Relaxed structures from a DFT study of interstitial B at the Si core of the Lomer edge dislocation in SiC (F-43m)

They can include metastable forms and reference structures, such as a clean host or a free molecule. Learned potentials proposed many of the starting structures, and made any amorphous part.

The defect in the dipole's cell (BC280Si280, charge +1), relaxed in r2SCAN:
561
Lattice="15.3561 -15.482 -1.5404 15.3562 15.482 1.5401 0 0 12.3218" pbc="T T T"
Si 15.278 -13.83 -0.004
C 13.896 -12.653 -0.001
C 16.92 -12.734 -0.006
Si 15.744 -9.397 0
Si 18.829 -9.447 -0.002
Si 12.736 -9.317 0.001
Si 9.73 -9.204 0.001
C 20.438 -8.357 0.002
C 14.276 -8.262 0.002
C 17.316 -8.309 0
C 8.19 -8.19 0.001
C 11.271 -8.203 0.002
Si 6.646 -5.161 0.001
Si 9.725 -5.158 0.004
Si 12.734 -5.068 0.005
Si 15.736 -4.992 0.003
Si 18.825 -4.951 0.001
Si 21.968 -4.877 0.001
Si 25.12 -4.874 0.001
C 8.185 -4.173 0.004
C 5.169 -4.066 -0.004
C 11.194 -4.05 0.009
C 14.169 -3.908 0.007
C 17.221 -3.864 0.002
C 20.343 -3.793 0.001
C 26.742 -3.792 -0.001
C 23.542 -3.693 0
Si 6.961 -1.057 0.001
Si 9.328 -1.015 0.035
Si 4.041 -0.778 -0.039
Si 12.239 -0.698 0.024
Si 1.071 -0.603 -0.005
Si 15.274 -0.59 0.006
Si 18.368 -0.519 0.002
Si 28.707 -0.522 -0.002
Si 21.554 -0.364 0
Si 25.527 -0.364 0
C 10.557 0.343 0.057
B 7.723 1.822 0.672
Si 5.927 1.253 1.41
C 15.044 -14.915 1.538
Si 14.066 -11.566 1.539
Si 17.11 -11.641 1.534
C 18.763 -10.573 1.532
C 15.66 -10.49 1.539
C 12.675 -10.372 1.541
Si 8.189 -7.18 1.542
Si 11.272 -7.184 1.543
Si 14.287 -7.194 1.543
Si 17.327 -7.196 1.54
Si 20.438 -7.205 1.539
Si 23.55 -7.199 1.541
C 6.642 -6.173 1.542
C 9.735 -6.171 1.544
C 12.777 -6.114 1.545
C 15.791 -6.085 1.543
C 18.871 -6.08 1.541
C 21.991 -6.037 1.54
Si 8.18 -3.174 1.545
Si 5.227 -3.03 1.539
Si 11.121 -3.009 1.55
Si 17.106 -2.763 1.543
Si 20.261 -2.667 1.541
Si 26.821 -2.667 1.54
Si 23.542 -2.535 1.54
C 6.753 -2.062 1.542
C 3.876 -1.803 1.538
C 15.476 -1.676 1.546
C 18.568 -1.615 1.542
C 28.51 -1.618 1.539
C 21.775 -1.481 1.541
C 25.307 -1.482 1.54
Si 2.964 1.571 1.528
Si 13.406 1.604 1.549
Si 16.452 1.661 1.544
Si 19.454 1.758 1.541
Si 27.634 1.756 1.539
Si 22.259 2.087 1.541
Si 24.83 2.087 1.54
C 4.659 2.621 1.52
C 8.713 2.599 1.534
C 14.822 2.761 1.545
C 17.84 2.831 1.542
C 20.71 3.051 1.541
C 26.38 3.051 1.541
C 23.545 3.325 1.541
Si 6.635 5.955 1.549
Si 12.928 6.052 1.545
Si 15.998 6.088 1.542
Si 19.002 6.165 1.541
Si 22.007 6.278 1.541
C 8.202 7.119 1.542
C 11.323 7.147 1.541
C 14.431 7.184 1.542
C 17.462 7.22 1.54
C 20.466 7.279 1.54
Si 18.987 10.404 1.538
Si 12.906 10.535 1.54
Si 15.987 10.483 1.538
C 14.504 11.614 1.538
C 17.546 11.557 1.535
Si 14.052 -2.829 1.551
C 9.592 -2.038 1.553
C 12.46 -1.767 1.559
Si 10.346 1.496 1.554
C 11.754 2.68 1.55
Si 9.789 5.988 1.552
Si 15.299 -13.828 3.077
C 13.909 -12.654 3.08
C 16.957 -12.732 3.076
Si 18.828 -9.452 3.073
Si 15.745 -9.399 3.08
Si 12.736 -9.318 3.082
Si 9.73 -9.205 3.082
C 20.44 -8.366 3.074
C 14.277 -8.263 3.082
C 17.317 -8.311 3.079
C 8.19 -8.191 3.082
C 11.271 -8.204 3.083
Si 6.648 -5.161 3.082
Si 9.725 -5.157 3.085
Si 12.734 -5.068 3.086
Si 15.736 -4.992 3.085
Si 18.825 -4.951 3.08
Si 21.967 -4.877 3.079
Si 25.12 -4.874 3.08
C 8.186 -4.172 3.085
C 5.171 -4.064 3.081
C 11.195 -4.05 3.088
C 14.17 -3.909 3.089
C 17.221 -3.864 3.083
C 20.342 -3.793 3.081
C 26.743 -3.792 3.081
C 23.542 -3.693 3.08
Si 7.015 -1.038 3.068
Si 9.334 -1.005 3.077
Si 4.124 -0.714 3.075
Si 12.221 -0.677 3.093
Si 1.094 -0.599 3.076
Si 15.27 -0.587 3.086
Si 18.367 -0.518 3.082
Si 28.716 -0.521 3.079
Si 21.555 -0.364 3.081
Si 25.53 -0.364 3.08
C 5.814 0.332 3.061
C 10.511 0.396 3.09
C 2.758 0.493 3.074
C 13.604 0.513 3.087
C 16.682 0.573 3.084
C 19.771 0.671 3.082
C 27.314 0.671 3.08
C 22.727 1.069 3.081
C 24.361 1.07 3.081
Si 8.303 3.598 3.105
Si 4.896 3.727 3.059
Si 11.53 3.779 3.093
Si 14.64 3.853 3.085
Si 17.675 3.919 3.082
Si 20.617 4.102 3.081
Si 26.476 4.102 3.081
Si 23.546 4.289 3.081
C 6.627 4.746 3.058
C 9.838 4.824 3.095
C 13.008 4.939 3.089
C 16.087 4.998 3.084
C 19.064 5.112 3.081
C 22.018 5.273 3.081
C 25.075 5.273 3.082
Si 11.308 8.293 3.085
Si 14.411 8.291 3.083
Si 17.446 8.286 3.081
Si 20.461 8.297 3.081
C 9.746 9.45 3.081
C 12.868 9.411 3.082
C 15.941 9.396 3.081
C 18.953 9.362 3.08
Si 17.654 12.632 3.082
Si 14.614 12.714 3.08
C 16.235 13.793 3.078
C 15.056 -14.912 4.619
Si 14.068 -11.566 4.62
Si 17.114 -11.639 4.617
C 18.759 -10.568 4.616
C 15.662 -10.492 4.62
C 12.676 -10.373 4.622
Si 8.19 -7.181 4.622
Si 11.272 -7.184 4.623
Si 14.286 -7.195 4.623
Si 17.327 -7.198 4.62
Si 20.437 -7.206 4.612
Si 23.544 -7.198 4.611
C 6.643 -6.174 4.622
C 9.735 -6.171 4.624
C 12.778 -6.114 4.625
C 15.791 -6.086 4.623
C 18.871 -6.081 4.619
C 21.989 -6.037 4.618
Si 8.188 -3.163 4.619
Si 5.244 -3.021 4.617
Si 11.121 -3.004 4.624
Si 14.048 -2.823 4.628
Si 17.104 -2.762 4.623
Si 20.26 -2.667 4.621
Si 26.825 -2.665 4.62
Si 23.542 -2.535 4.62
C 6.765 -2.044 4.615
C 9.601 -2.024 4.619
C 3.908 -1.778 4.619
C 12.452 -1.754 4.632
C 15.474 -1.673 4.626
C 18.566 -1.614 4.623
C 28.518 -1.616 4.62
C 21.774 -1.481 4.621
C 25.31 -1.481 4.62
Si 6.189 1.411 4.589
Si 10.167 1.442 4.636
Si 3.022 1.58 4.611
Si 13.35 1.596 4.627
Si 16.433 1.659 4.623
Si 19.447 1.757 4.622
Si 27.642 1.757 4.62
Si 22.257 2.087 4.621
Si 24.832 2.087 4.621
C 8.228 2.404 4.629
C 4.765 2.645 4.61
C 11.618 2.663 4.63
C 14.778 2.758 4.625
C 17.825 2.83 4.622
C 20.705 3.05 4.621
C 26.385 3.05 4.621
C 23.545 3.324 4.621
Si 6.632 5.933 4.604
Si 9.782 5.973 4.622
Si 12.922 6.051 4.628
Si 15.994 6.087 4.624
Si 19 6.165 4.622
Si 22.006 6.277 4.622
C 8.196 7.109 4.617
C 11.316 7.145 4.628
C 14.427 7.182 4.626
C 17.46 7.219 4.622
C 20.465 7.277 4.621
Si 18.989 10.404 4.621
Si 12.907 10.536 4.622
Si 15.989 10.484 4.623
C 14.506 11.616 4.622
C 17.55 11.559 4.623
C 5.886 0.372 6.15
Si 8.197 3.596 6.149
Si 15.3 -13.827 6.16
C 13.91 -12.654 6.16
C 16.958 -12.731 6.159
Si 18.822 -9.45 6.158
Si 15.743 -9.399 6.16
Si 12.736 -9.318 6.162
Si 9.73 -9.205 6.162
C 20.429 -8.355 6.159
C 14.276 -8.263 6.163
C 17.315 -8.31 6.161
C 8.19 -8.192 6.162
C 11.271 -8.204 6.163
Si 6.652 -5.158 6.159
Si 9.726 -5.155 6.162
Si 12.733 -5.066 6.164
Si 15.735 -4.991 6.163
Si 18.825 -4.952 6.16
Si 21.966 -4.876 6.158
Si 25.119 -4.873 6.158
C 8.19 -4.167 6.159
C 5.176 -4.062 6.156
C 11.195 -4.048 6.165
C 14.168 -3.906 6.166
C 17.22 -3.865 6.163
C 20.342 -3.793 6.16
C 26.744 -3.79 6.159
C 23.542 -3.692 6.159
Si 7.031 -1.042 6.158
Si 9.334 -1.028 6.169
Si 4.156 -0.695 6.153
Si 12.207 -0.677 6.174
Si 1.109 -0.594 6.157
Si 15.261 -0.587 6.165
Si 18.363 -0.518 6.163
Si 28.722 -0.519 6.159
Si 21.554 -0.364 6.161
Si 25.532 -0.364 6.16
C 10.482 0.387 6.184
C 2.785 0.504 6.156
C 13.585 0.515 6.169
C 16.672 0.574 6.164
C 19.766 0.672 6.162
C 27.32 0.671 6.16
C 22.726 1.069 6.161
C 24.361 1.069 6.161
Si 4.896 3.751 6.152
Si 11.485 3.766 6.167
Si 14.62 3.85 6.165
Si 17.666 3.918 6.162
Si 20.613 4.101 6.161
Si 26.477 4.101 6.161
Si 23.545 4.289 6.161
C 6.599 4.777 6.158
C 9.79 4.793 6.162
C 12.98 4.925 6.166
C 16.073 4.993 6.163
C 19.058 5.109 6.162
C 22.016 5.272 6.161
C 25.075 5.272 6.162
Si 11.303 8.292 6.16
Si 14.408 8.29 6.164
Si 17.445 8.284 6.162
Si 20.461 8.296 6.162
C 9.743 9.449 6.16
C 12.866 9.41 6.164
C 15.94 9.394 6.163
C 18.953 9.36 6.161
Si 17.672 12.645 6.16
Si 14.624 12.718 6.16
C 16.251 13.801 6.159
C 15.051 -14.914 7.699
Si 14.066 -11.566 7.701
Si 17.11 -11.64 7.701
C 18.759 -10.568 7.701
C 15.66 -10.491 7.701
C 12.675 -10.372 7.702
Si 8.19 -7.18 7.701
Si 11.272 -7.183 7.703
Si 14.285 -7.193 7.703
Si 17.325 -7.196 7.701
Si 20.436 -7.201 7.701
Si 23.544 -7.19 7.697
C 6.644 -6.172 7.699
C 9.736 -6.169 7.703
C 12.776 -6.111 7.705
C 15.79 -6.084 7.703
C 18.87 -6.08 7.701
C 21.988 -6.035 7.699
Si 8.187 -3.17 7.702
Si 5.244 -3.025 7.695
Si 11.122 -3.011 7.708
Si 14.047 -2.824 7.707
Si 17.103 -2.763 7.703
Si 20.26 -2.667 7.701
Si 26.825 -2.666 7.7
Si 23.542 -2.535 7.7
C 6.763 -2.052 7.696
C 9.602 -2.038 7.71
C 3.914 -1.775 7.689
C 12.449 -1.757 7.712
C 15.471 -1.673 7.705
C 18.564 -1.614 7.703
C 28.519 -1.615 7.699
C 21.773 -1.481 7.701
C 25.31 -1.481 7.7
Si 6.181 1.411 7.706
Si 10.17 1.437 7.731
Si 3.022 1.581 7.698
Si 13.345 1.594 7.708
Si 16.428 1.66 7.704
Si 19.444 1.758 7.702
Si 27.642 1.757 7.701
Si 22.256 2.087 7.702
Si 24.832 2.086 7.702
C 4.764 2.649 7.697
C 11.606 2.66 7.713
C 14.771 2.758 7.707
C 17.821 2.83 7.703
C 20.703 3.05 7.702
C 26.385 3.05 7.702
C 23.544 3.324 7.702
Si 6.615 5.971 7.675
Si 9.761 5.979 7.675
Si 12.91 6.04 7.704
Si 15.988 6.084 7.703
Si 18.998 6.163 7.701
Si 22.005 6.276 7.702
C 8.187 7.117 7.696
C 11.304 7.136 7.702
C 14.417 7.175 7.703
C 17.456 7.216 7.701
C 20.464 7.276 7.701
Si 18.994 10.406 7.698
Si 12.91 10.539 7.699
Si 15.993 10.487 7.699
C 14.511 11.619 7.699
C 17.558 11.564 7.697
C 8.199 2.412 7.757
Si 8.179 3.765 9.063
Si 15.289 -13.83 9.241
C 13.904 -12.653 9.241
C 16.946 -12.733 9.239
Si 15.743 -9.397 9.241
Si 18.825 -9.446 9.241
Si 12.735 -9.317 9.242
Si 9.729 -9.204 9.242
C 20.436 -8.357 9.242
C 14.275 -8.262 9.242
C 17.315 -8.307 9.24
C 8.19 -8.19 9.242
C 11.27 -8.203 9.243
Si 6.65 -5.161 9.24
Si 9.726 -5.157 9.245
Si 12.732 -5.066 9.248
Si 15.735 -4.992 9.244
Si 18.824 -4.951 9.242
Si 21.967 -4.876 9.241
Si 25.12 -4.873 9.24
C 8.189 -4.17 9.244
C 5.173 -4.067 9.233
C 14.168 -3.908 9.246
C 17.22 -3.864 9.243
C 20.342 -3.793 9.241
C 26.742 -3.792 9.239
C 23.542 -3.693 9.24
Si 7.021 -1.05 9.237
Si 4.138 -0.712 9.232
Si 1.1 -0.599 9.24
Si 15.264 -0.59 9.246
Si 18.363 -0.519 9.243
Si 28.718 -0.521 9.24
Si 21.553 -0.364 9.242
Si 25.53 -0.365 9.241
C 5.859 0.35 9.232
C 2.775 0.497 9.238
C 13.584 0.512 9.249
C 16.672 0.574 9.245
C 19.766 0.672 9.242
C 27.317 0.671 9.241
C 22.725 1.069 9.242
C 24.36 1.069 9.242
Si 4.882 3.736 9.244
Si 14.618 3.849 9.246
Si 17.664 3.918 9.243
Si 20.613 4.101 9.242
Si 26.476 4.101 9.242
Si 23.545 4.289 9.242
C 6.59 4.794 9.246
C 9.78 4.802 9.248
C 12.97 4.922 9.249
C 16.07 4.993 9.244
C 19.057 5.109 9.242
C 22.015 5.272 9.242
C 25.074 5.272 9.242
Si 11.306 8.3 9.235
Si 14.408 8.29 9.238
Si 17.445 8.284 9.239
Si 20.463 8.297 9.24
C 12.867 9.413 9.236
C 15.939 9.392 9.236
C 18.954 9.36 9.236
C 9.744 9.452 9.238
Si 17.674 12.645 9.234
Si 14.624 12.718 9.239
C 16.254 13.802 9.237
C 11.193 -4.047 9.252
Si 9.324 -1.035 9.252
Si 12.213 -0.688 9.257
C 10.474 0.381 9.274
Si 11.484 3.753 9.25
C 3.863 -1.822 10.745
C 15.025 -14.918 10.779
Si 14.064 -11.565 10.781
Si 17.106 -11.64 10.779
C 18.76 -10.563 10.777
C 15.658 -10.489 10.78
C 12.674 -10.371 10.782
Si 8.189 -7.18 10.783
Si 11.272 -7.183 10.784
Si 14.286 -7.194 10.784
Si 17.326 -7.196 10.782
Si 20.438 -7.203 10.785
Si 23.55 -7.192 10.785
C 6.642 -6.173 10.781
C 9.735 -6.171 10.785
C 12.777 -6.113 10.786
C 15.79 -6.084 10.784
C 18.871 -6.079 10.782
C 21.991 -6.035 10.782
Si 8.183 -3.173 10.787
Si 5.228 -3.033 10.774
Si 11.116 -3.005 10.796
Si 14.05 -2.828 10.788
Si 17.105 -2.764 10.784
Si 20.261 -2.667 10.782
Si 26.821 -2.667 10.78
Si 23.542 -2.535 10.781
C 6.758 -2.062 10.774
C 9.588 -2.025 10.806
C 12.454 -1.763 10.795
C 15.474 -1.675 10.786
C 18.566 -1.615 10.783
C 28.509 -1.618 10.779
C 21.774 -1.481 10.782
C 25.307 -1.482 10.781
Si 6.109 1.338 10.822
Si 2.998 1.569 10.785
Si 13.361 1.583 10.794
Si 16.434 1.657 10.786
Si 19.447 1.757 10.783
Si 27.637 1.756 10.782
Si 22.256 2.087 10.782
Si 24.83 2.086 10.782
C 4.745 2.634 10.785
C 11.601 2.659 10.802
C 14.776 2.758 10.788
C 17.824 2.83 10.783
C 20.704 3.05 10.782
C 26.382 3.05 10.782
C 23.543 3.324 10.782
Si 6.631 5.97 10.796
Si 9.785 6.016 10.77
Si 12.921 6.052 10.781
Si 15.994 6.088 10.782
Si 19 6.165 10.781
Si 22.006 6.278 10.782
C 8.196 7.127 10.778
C 11.321 7.157 10.768
C 14.426 7.182 10.779
C 17.46 7.219 10.78
C 20.465 7.278 10.78
Si 18.989 10.403 10.775
Si 12.907 10.536 10.778
Si 15.987 10.481 10.773
C 14.506 11.615 10.777
C 17.546 11.552 10.766
Si 10.226 1.366 10.866
C 7.992 2.044 11.359
C 5.63 0.188 12.242
C 2.714 0.476 12.314
C 13.61 0.507 12.333
C 16.684 0.572 12.325
C 19.771 0.671 12.323
C 27.307 0.67 12.321
C 22.725 1.07 12.322
C 24.358 1.069 12.322
Si 4.885 3.738 12.322
Si 8.316 3.758 12.332
Si 11.535 3.781 12.331
Si 14.641 3.853 12.328
Si 17.674 3.919 12.324
Si 20.617 4.102 12.323
Si 26.475 4.102 12.322
Si 23.546 4.289 12.322
C 6.628 4.798 12.336
C 9.862 4.874 12.283
C 13.008 4.941 12.321
C 16.086 4.998 12.322
C 19.064 5.112 12.322
C 22.018 5.273 12.322
C 25.074 5.273 12.323
Si 11.308 8.296 12.321
Si 14.41 8.291 12.321
Si 17.446 8.285 12.32
Si 20.461 8.297 12.321
C 12.868 9.411 12.32
C 15.94 9.395 12.318
C 18.952 9.362 12.318
C 9.746 9.452 12.321
Si 17.647 12.622 12.302
Si 14.614 12.714 12.318
C 16.235 13.792 12.316
